Computed values

compound	system	method	remark	top-contact Schottky barrier for electrons minus that of the stoichiometric contact [eV]
shorted PbTiO3 FeCAP (P4mm phase, (001) orientation) with RuO2-terminated SrRuO3(001) on both sides	17 cation planes thick, ending in PbO, cubic perovskite SrRuO3 strained to fit the film, abrupt single-domain model, with Ba in place of all the outermost cations at its top interface, polarized away from the top interface	PBEsol on r²SCAN+rVV10 geometries	not checked against measurements; sensitive to spin; a band edge is near the Fermi level in r2SCAN+rVV10, so carriers may spill into the film; a band edge is near the Fermi level in r2SCAN+rVV10, so carriers may spill into the film in the reference capacitor	0.21
a shorted capacitor of tetragonal (P4mm) PbTiO3 (001) between Pt(001) electrodes	17 cation planes thick, ending in PbO, fcc Pt strained to fit the film, abrupt single-domain model, with La in place of all the outermost cations at its top interface, polarized away from the top interface	LDA on r²SCAN+rVV10 geometries	not checked against measurements; a band edge is near the Fermi level in r2SCAN+rVV10, so carriers may spill into the film	0.41
zero-bias MIM junction of FE Hf0.5Zr0.5O2(001) (Pca2_1) with Mo(110) on both sides	8 cation planes thick, ordered alloy, bcc Mo strained to fit the film, abrupt single-domain model, polarization counted from cubic fluorite, with W in place of all the outermost cations and 1 O added for each outermost cation at its top interface, polarized away from the top interface	PBEsol on r²SCAN+rVV10 geometries	not checked against measurements; the film became distorted at an interface	0.54
zero-bias MIM junction of FE Hf0.5Zr0.5O2(111) (Pca2_1) with Ru(0001) on both sides	6 cation planes thick, ordered alloy, hcp Ru strained to fit the film, abrupt single-domain model, polarization counted from cubic fluorite, with 1/2 O removed for each outermost cation at its top interface, polarized toward the top interface	TASK on r²SCAN+rVV10 geometries	not checked against measurements	-0.48
zero-bias MIM junction of FE Hf0.5Zr0.5O2(001) (Pca2_1) with W(110) on both sides	8 cation planes thick, ordered alloy, bcc W strained to fit the film, abrupt single-domain model, polarization counted from cubic fluorite, with W in place of all the outermost cations and 1 O added for each outermost cation at its top interface, polarized toward the top interface	RPBE on r²SCAN+rVV10 geometries	not checked against measurements	-0.49
shorted MIM capacitor with a wurtzite Al0.67Sc0.33N(0001) dielectric and Pt(111) electrodes	8 cation planes thick, ordered alloy with zigzag chains of the rarer cation, fcc Pt strained to fit the film, abrupt single-domain model, with 1/3 N removed for each outermost cation at its top interface, polarized away from the top interface	PBEsol on r²SCAN+rVV10 geometries	not checked against measurements	-0.21
ferroelectric o-phase (Pca21) Hf0.5Zr0.5O2 (001) layer between two grounded Ti-terminated TiN (111) contacts	8 cation planes thick, ordered alloy, rock-salt TiN strained to fit the film, abrupt single-domain model, polarization counted from cubic fluorite, with 1/2 F added for each outermost cation at its top interface, polarized toward the top interface	r²SCAN+rVV10	not checked against measurements; sensitive to spin; the reference film became distorted at an interface	0.24